Computed values

When KInBr2 in Fm-3m is calculated with r²SCAN+rVV10, the volume is 30 Å³ per atom.

We ran DFT-PBE on ErRuSi in #62 (remark: 4f levels left out) and found that its calculated band gap is 0.0 eV.

When Pb2Y2O7 in #227 is calculated with DFT (r2SCAN), the electronic permittivity by r2SCAN is 5.02.

We ran r²SCAN+rVV10 on Sn2Mo3O8 in #160 and found that its bulk modulus is 52 GPa.

We ran r²SCAN+rVV10 on Gd3(OH)3S3·H2O in #8 and found that its magnetic moment is 0.0 μB per atom.

When cesium selenide in #136 is calculated with DFT-PBE, the magnetic moment is 0.0 μB per atom.

When Pt2C2O2Cl3 in #8 (compare: mixture) is calculated with DFT-PBEsol, the band gap in PBEsol is 1.76 eV.

We ran r²SCAN+rVV10 on Tm2TeO6 in #162 and found that its density is 7.11 g/cm³ and its energy above competing phases is 325 meV/atom.

We ran r²SCAN+rVV10 on orthorhombic CrVO4 in Cmcm and found that its density is 4.10 g/cm³ and its cohesive energy is 5.88 eV/atom.

When Fe3Al2B3O12 in #230 is calculated with r²SCAN+U, the formation energy is -2.4 eV per atom.

We ran HSEsol on cadmium thiogermanate in #9 and found that its calculated least direct gap is 2.37 eV, its density is 4.68 g/cm³ and its energy above competing phases is 6 meV/atom. Measurements on it find a band gap of 2.52 eV and a density of 4.67 g/cm³ (monoclinic, calculated from X-ray cell).

We ran r²SCAN+rVV10 on SnTe2S6 in R-3 and found that its density is 3.95 g/cm³, its energy above competing phases is 47 meV/atom and its cohesive energy is 3.12 eV/atom.